Within r²SCAN, MnFe3N4 in I-42m is found to have a spontaneous magnetization of 0.11 T and a spin polarization ratio at the Fermi level of -63 %.
Within r²SCAN, Sc4Pd5Au in C2/m, #12 is found to have an elastic stiffness constant C44 of 10.0 GPa, an elastic stiffness constant C55 of 38.7 GPa, an elastic stiffness constant C66 of 28.6 GPa, an elastic stiffness constant C15 of 21.1 GPa, an elastic stiffness constant C25 of -13.2 GPa and an elastic stiffness constant C35 of -16.1 GPa.
Ba3SrPt2O9 in P-3m1, #164 was studied in r²SCAN (remark: metallic, and in good metals electrons carry most of the heat), where its Pugh's ratio B/G equals 2.12, its longitudinal sound velocity equals 5.01 km s⁻¹, its v_t equals 2.70 km s⁻¹, its mean sound velocity v_m equals 3.01 km s⁻¹, its θ_D equals 365 K and its theoretical minimum κ_L equals 0.96 W/mK.
Within r2SCAN+U, CaNiCrO(PO4)2 in Pnma, #62 is found to have a hole effective mass along b of 2.1 m_e, a hole effective mass along the c axis of 6.7 m_e and an effective hole mass parallel to a of 15 m_e.